zinc-blende AlAs in F-43m, -2.4% uniaxial strain along [001] by PBE0@PBE => theoretical band gap 2.6 eV [experiment: unstrained AlAs (zincblende, F-43m): band gap = 2.15 eV (300 K, indirect, excitonic gap, photoluminescence)]
W4S7Se in Pm by HSE06@PBE => theoretical smallest direct gap 1.853 eV